Calculated properties

formula & space group & system & measured & method & remark & calculated energy band gap [eV] \\
\hline
Cr$_8$N & P4$_2$/mnm & - & - & HISS & - & 0.00 \\
vacancy-ordered double perovskite cesium tin(IV) chloride & - & - & band gap = 3.9 eV (vacancy-ordered double perovskite) & BLYP & - & 2.42 \\
NpIr2Si2 & P4/nmm & +1.5% uniaxial strain along [001] & - & DFT-HSE06 & not the ground state & 0.00 \\
C$_6$H$_5$BrN$_2$ & P$\bar{1}$ & at 2 GPa & - & rVV10 & - & 1.66 \\
CsBr & Pm-3m & on the lattice of TlBr & unstrained CsBr (CsCl type, Pm-3m): band gap = 7.3 eV (mostly low-temperature values) & DD-r²SCANH & - & 6.94 \\
Ba3Au2Zn2P4 & P-3m1 & - & - & optPBE-vdW & - & 0.00 \\
Zn$_3$S$_2$Se & P6$_3$mc & at 8 GPa & - & DFT-HSE06 & - & 3.23 \\
Sr$_3$Bi$_2$Se$_6$ & R$\bar{3}$m & - & - & HSE06+D3 & - & 1.36 \\
Ag$_2$Sb$_2$MnSe$_6$ & C2/m & with the lattice vectors of Ag$_2$Sb$_2$MnS$_6$ & - & DFT-HSE06 & - & 0.00 \\
KNiCl3 & Pm-3m & - & - & HSE03 & not the ground state; doubtful & 0.00 \\
rock-salt cadmium telluride & - & -0.8% uniaxial strain parallel to [001] & unstrained CdTe (F-43m): band gap = 1.5 eV (bulk) & SCAN & - & 0.00 \\
Ir2Co3PtAl2 & Pmmm & +1% biaxial strain in the (001) plane & - & DFT-HSE06 & - & 0.00 \\
6H-zinc sulphide & P6$_3$mc & - & band gap = 3.84 eV (6H) & DFT-HSE06 & - & 3.33 \\
GdAsO4 & I41/a & - & - & HSE12 & - & 6.48 \\
ZnTiF6 & Fm-3m & - & - & vdW-DF2 & - & 4.23 \\
sodium yttrium chloride (Na$_3$YCl$_6$) & R$\bar{3}$ & - & - & DD-RSH-CAM & - & 8.99 \\